Simulation summary

crystal; space group; case; theory; remark; energy of formation [eV]
ordered Ge0.75Si0.25; P3m1, No. 156; neutral Ge vacancy defect (site 2 of 6), 32-atom supercell, Ge-rich conditions; PET-MAD-S 1.6 (machine-learned potential); -; 2.59
Si4C3Ge; Pmm2, No. 25; neutral Cu interstitial, 32-atom supercell, referenced to the pure elements; DFT (PBEsol); -; 2.59
WNbTe4; P-6m2, No. 187; neutral W antisite on the Nb site, 24-atom supercell, referenced to the pure elements; rev-vdW-DF2; -; 1.05
Ru3Pt5; C2/m; neutral Ru vacancy (next to 4 Pt and 8 Ru), 24-atom cell, Ru-rich; PET-MAD-S 1.6 (machine-learned potential); -; 1.65
Y2Pt2SiTe; R3m; neutral Pt-on-Te antisite, 24-atom cell, from the pure elements; PET-OMAD-S (machine-learned potential); -; 1.98
Y2Sc3AlN6; C2/m; neutral Sc vacancy (site 2 of 2), 36-atom cell, from the pure elements; DFT (r2SCAN); doubtful: it includes the strain energy of another functional's geometry; 9.83
ordered Ge0.3Si0.7; P1, No. 1; neutral Ge vacancy defect (site 3 of 3), 30-atom supercell, Ge-rich conditions; DFT (LDA); doubtful: it includes the strain energy of another functional's geometry; 3.76
AlGaInSb3; Imm2, No. 44; neutral native In interstitial, 30-atom supercell, referenced to the pure elements; r²SCAN+D3(BJ)-ATM; doubtful; 2.06
aluminium nitride; I4/mmm, No. 139; neutral O interstitial, -2% biaxial (001) strain, 32-atom supercell, N-rich conditions; SCAN; doubtful: it includes the strain energy of another functional's geometry; 2.45
rock-salt yttrium(III) nitride; -; neutral Y vacancy defect, 32-atom supercell, N-rich conditions; MACE-MPA-0 (machine-learned potential); -; 3.88
Sn4Si4C5Ge3; Pm, No. 6; neutral Si vacancy defect (site 2 of 4), 32-atom supercell, referenced to the pure elements; DFT (r2SCAN); -; 1.01
Cr2WP3; P-6m2, No. 187; neutral W antisite on the Cr site, 24-atom supercell, referenced to the pure elements; DFT (PBE); -; 0.27